First-principles data

Formula; Space group; Method; Result
tetragonal lithium magnesium scandium oxide LiMg6ScO8; P4/mmm, tetragonal; DFT (r2SCAN); in-plane electron effective mass m*ab 0.63 mₑ
Li3HoEr2Se6; C2/m; DFT (r2SCAN); "electron m* (∥ b) 0.40 mₑ; me*[100] 0.40 mₑ; effective mass of electrons along the ab-plane normal 0.55 mₑ"
orthorhombic potassium sodium thallium phosphide K2NaTlP2; Ibam, orthorhombic; r2SCAN+rVV10; "me*[100] 0.57 mₑ; electron m* (∥ b) 1.3 mₑ; electron effective mass along the c axis 1.7 mₑ"
YbAcON; Pca21; DFT (r2SCAN); "electron effective mass along the c axis 0.84 mₑ; me*[100] 1.1 mₑ; electron m* (∥ b) 1.5 mₑ"
monoclinic C13H14BrNO4; C2, monoclinic; r2SCAN+rVV10; me*[100] 23 mₑ
apatite-type Cd5(PO4)3Cl; -; DFT (r2SCAN); "in-plane electron effective mass m*ab 0.36 mₑ; electron effective mass along the c axis 0.37 mₑ"
monoclinic Ag3RuI2F6; C2/m, monoclinic; DFT (r2SCAN); "electron m* (∥ b) 19 mₑ; electron mass 7° off the [101] direction 23 mₑ"
tetragonal strontium actinium aluminum oxide Sr2AcAlO5; I4/mcm, tetragonal; DFT (r2SCAN); "in-plane electron effective mass m*ab 1.7 mₑ; electron effective mass along the c axis 0.81 mₑ"